With r2SCAN with half a core hole, we obtain for an O atom (neighbours Ga at 1.84 Å (which has 4 O), Zn at 1.96 Å (4 O), In at 2.15 Å (5 O)) in amorphous InGaZnO4 of low density (5.53 g/cm³) (defect-free, quenched sample 4, 1 eV broadening, energy scale calibrated to ZnO's measured peak) (remark: such values missed their lab check; a learned potential made the glass) a X-ray absorption onset E_onset at the O K edge (0.25 Mb criterion) of 531.70 eV, a center of gravity of the O K-edge absorption from 528 to 548 eV of 538.79 eV, a position of the 1st of 4 absorption peaks at the O K edge of 533.4 eV, an E_peak (O K-edge XAS, 2nd of 4 peaks) of 538.2 eV, an energy of the 3rd of 4 absorption maxima at the oxygen K edge of 540.5 eV and a position of the 4th of 4 absorption peaks at the O K edge of 545.3 eV.